Calculated properties

r2SCAN+rVV10 run on Pr-Pd-Sn compound PrPd2Sn4 (Pnma), (100) slab finished: surface energy = 0.80 J/m2
DFT-PBEsol run on Hf3C2O (20-3) surface (C2/m) finished: surface energy = 2.05 J/m2
DFT-r2SCAN run on Sm-Cr-Fe compound Sm2Cr2Fe15 (R-3m), (11-23) slab finished: surface energy = 1.87 J/m2
DFT-r2SCAN run on BeAs2 (I4122), (110) surface (remark: may be polar) finished: surface energy = 0.76 J/m2
DFT-r2SCAN run on BiLiSiO4 (101) surface (Pnma) finished: surface energy = 0.70 J/m2
DFT-r2SCAN run on Ba4Zn3Ga5 (P-6m2), (30-31) surface finished: surface energy = 0.67 J/m2
DFT-r2SCAN run on ZnTi3C2 MAX phase (0001) surface finished: surface energy = 1.77 J/m2
r2SCAN+rVV10 run on gallium sulfide Ga2S3 (R-3m), (0001) slab finished: surface energy = 0.15 J/m2
DFT-r2SCAN run on BiNbO4 (Pnna), (121) surface finished: surface energy = 0.72 J/m2
DFT-r2SCAN run on Ag6Si2O7 (11-1) surface (P2/c) finished: surface energy = 0.56 J/m2
DFT-r2SCAN run on MgIrSb (F-43m), (110) surface finished: surface energy = 1.04 J/m2
DFT-r2SCAN run on hafnium indium nitride Hf2InN (P63/mmc), (20-23) slab finished: surface energy = 1.66 J/m2
DFT-r2SCAN run on barium ruthenium antimonide BaRu4Sb12 (Im-3), (301) slab finished: surface energy = 0.98 J/m2
DFT-r2SCAN run on lanthanum nickel arsenide LaNi4As2 (P42/mnm), (100) slab finished: surface energy = 1.16 J/m2
r2SCAN+rVV10 run on SnPb4TeS4 (0001) surface (R3m) finished: surface energy = 0.40 J/m2
DFT-r2SCAN run on arsenopyrite-type RhP2 (P21/c), (001) surface (remark: perhaps lowered by a distortion) finished: surface energy = 1.20 J/m2
DFT-r2SCAN run on Fe-Co-Al compound Fe4CoAl2 (R-3m), (0001) slab finished: surface energy = 2.17 J/m2
DFT-r2SCAN run on ordered In0.5Al0.5Sb (101) surface (I-42d) finished: surface energy = 0.65 J/m2
DFT-r2SCAN run on barium scandium fluoride BaSc2F8 (C2/m), (11-1) slab finished: surface energy = 0.49 J/m2
DFT-r2SCAN run on Cu2Ga2SeS3 (C2), (101) surface finished: surface energy = 0.56 J/m2
DFT-r2SCAN run on Li-Mg-Ag compound Li5Mg2Ag5 (C2/m), (110) slab finished: surface energy = 0.78 J/m2
DFT-r2SCAN run on Rh2Ag (P-3m1), (01-12) surface finished: surface energy = 1.74 J/m2
r2SCAN+rVV10 run on MgCu2SiSeS3 (111) surface (Cm) finished: surface energy = 0.71 J/m2
DFT-r2SCAN run on TiCo4Al3 (R-3m), (01-15) surface finished: surface energy = 2.61 J/m2
r2SCAN+rVV10 run on scandium nickel silicide Sc3Ni4Si4 (Immm), (121) slab, no spin finished: surface energy = 1.93 J/m2
r2SCAN+U run on MnAl2O4 spinel (Fd-3m), (311) surface (remark: may be polar) finished: surface energy = 1.78 J/m2
DFT-r2SCAN run on Ga2Pb2Ca3SiO12 (100) surface (I41/acd) (remark: may be polar) finished: surface energy = 1.37 J/m2
r2SCAN+rVV10 run on tantalum manganese boride Ta2MnB2 (P4/mbm), (100) slab finished: surface energy = 3.53 J/m2
r2SCAN+rVV10 run on ZnCu2SiTeSe3 (01-1) surface (P1) finished: surface energy = 0.54 J/m2
r2SCAN+rVV10 run on indium tin bromide InSnBr3 (R3c), (01-12) slab (remark: perhaps lowered by a distortion) finished: surface energy = 0.21 J/m2
DFT-r2SCAN run on MnSbSe2Cl (C2/m), (20-1) surface (remark: may be polar) finished: surface energy = 0.23 J/m2
DFT-r2SCAN run on Zr2P (P-62m), (11-21) surface finished: surface energy = 1.70 J/m2